## Cl2F12KRb (R-3), under biaxial strain of +2% in the (11-20) plane
M06-2X results
calculated min. direct gap: 7.509 eV

## C3Ge4PbSi6 (Cm)
PBEsol results
calculated density: 5.078 g/cc
mean NN distance: 2.144 Å
unit-cell parameter a: 10.97 Å
unit cell dimension b: 3.178 Å
lattice constant c: 13.24 Å
cell angle beta (conventional cell): 95.49 deg

## Au2InSn (Pmmn), Pmmn before relaxation
HSE06 results
near-Fermi-level density of states (DOS, window half-width ≈ 0.2 eV): 0.291 states/eV per atom

## InSc4N5 (I4/m), +1.5% biaxial strain in the (001) plane, other dimensions held
optB88-vdW results
conduction-band effective mass: 0.57 m_0